Calculated properties

RPBE//r2SCAN+rVV10 predicts that initially bare monoclinic WO3(001), after adsorbing 1.8 HCl per nm² (1.08 nm² cell) has a modification-induced vacuum level shift, measured against the potential deep inside the slab of 0.05 eV. r2SCAN+rVV10 predicts that a rearranged form of hydroxylated hexagonal La2O3(0001), with OH, after adsorbing 5.0 HF per nm² (1.20 nm² cell) (remark: a rebuilt layer, which a real surface needn't reach) has a modification-induced vacuum level shift, measured against the potential deep inside the slab of 0.86 eV. rev-vdW-DF2//r2SCAN+rVV10 gives I-exchanged Si(110):H (one H per top Si atom) with 9.6 H per nm² converted to I (surface unit cell of 1.25 nm²) (remark: a rebuilt layer, which a real surface needn't reach; r2SCAN+rVV10 missed its lab check on level shifts) a modification-induced vacuum level shift, measured against the potential deep inside the slab of 0.55 eV. RPBE//r2SCAN+rVV10 gives initially bare monoclinic ZrO2(-111), after replacing 6.8 O per nm² by 2 Br each (1.33 nm² cell) (remark: a rebuilt layer, which a real surface needn't reach) a modification-induced vacuum level shift, measured against the potential deep inside the slab of 1.67 eV. HSE06//r2SCAN+rVV10 gives GaN(10-10), with one NH2 on each top Ga and one H on each top N, after replacing 2.0 NH2 per nm² by F (0.99 nm² cell) a modification-induced vacuum level shift, measured against the potential deep inside the slab of 0.65 eV. rev-vdW-DF2//r2SCAN+rVV10 predicts that initially bare rutile GeO2(110), after replacing 5.6 O per nm² by S (surface unit cell of 1.07 nm²) (remark: a rebuilt layer, which a real surface needn't reach; sensitive to the slab's thickness) has a modification-induced vacuum level shift, measured against the potential deep inside the slab of -0.26 eV. RPBE//r2SCAN+rVV10 gives the surface obtained from bare a-InGaZnO₄ by exchanging 3.4 O per nm² for 2 F apiece (surface unit cell of 1.16 nm²) (remark: a rebuilt layer, which a real surface needn't reach; one patch of a glass that a learned potential made) a modification-induced vacuum level shift, measured against the potential deep inside the slab of 0.67 eV. rev-vdW-DF2//r2SCAN+rVV10 predicts that 4H-SiC(000-1), with one H on each top C atom, after adsorbing 12.2 H per nm² (0.98 nm² cell) (remark: a rebuilt layer, which a real surface needn't reach; on the hexagonally stacked one of this polytype's two terraces; r2SCAN+rVV10 missed its lab check on level shifts) has a modification-induced vacuum level shift, measured against the potential deep inside the slab of 0.66 eV. r2SCAN+rVV10 gives Cl-exchanged Ge(110):H (one H per top Ge atom) with 0.7 H per nm² converted to Cl (surface unit cell of 1.36 nm²) (remark: this method missed its lab check on level shifts) a modification-induced vacuum level shift, measured against the potential deep inside the slab of 0.24 eV. rev-vdW-DF2//r2SCAN+rVV10 predicts that Cl-adsorbed diamond(100) (θ = 2.0 Cl/nm², clean starting surface: 2×1, symmetric dimers) (surface unit cell of 1.01 nm²) (remark: r2SCAN+rVV10 missed its lab check on level shifts; r2SCAN+rVV10's magnetism here may be an artefact) has a modification-induced vacuum level shift, measured against the potential deep inside the slab of 0.02 eV. RPBE//r2SCAN+rVV10 predicts that F-substituted hydroxylated MgO(111) (13.1 bridging OH/nm² before substitution, 6.6 OH/nm² replaced) (surface unit cell of 0.92 nm²) has a modification-induced vacuum level shift, measured against the potential deep inside the slab of 1.75 eV. r2SCAN+rVV10 predicts that β-Si₃N₄(101̄0) with 4.5 NH₂ and 4.5 NH per nm², after adsorbing 4.5 HCl per nm² (surface unit cell of 1.32 nm²) has a modification-induced vacuum level shift, measured against the potential deep inside the slab of 1.07 eV. RPBE//r2SCAN+rVV10 gives initially bare anatase TiO₂(001) after replacing 3.1 O per nm² with S (surface unit cell of 1.28 nm²) (remark: the starting surface has a lower form) a modification-induced vacuum level shift, measured against the potential deep inside the slab of 1.09 eV. RPBE//r2SCAN+rVV10 gives fluorinated m-HfO₂ (001) surface, bridging F density 7.6 nm⁻², following replacement of 3.8 O nm⁻² at 2 F per O (surface unit cell of 1.05 nm²) (remark: the starting surface has a lower form) a modification-induced vacuum level shift, measured against the potential deep inside the slab of 1.25 eV.